DFT results

compound, space group, system, theory, CQ(¹⁷O) [MHz], net unpaired spin inside the atomic Voronoi polyhedron [electrons]
monoclinic hafnium dioxide, P21/c, "interstitial copper complexed with hafnium-site tin (Cu_i–Sn_Hf), charge +2, spin 1/2, about C1 symmetry, nucleus: O with 1 Cu at 1.90 Å and 3 Hf at 2.13 to 2.20 Å, 1.9 Å from the atom with the most spin", r2SCAN on HSE06 geometries, -3.48, 0.102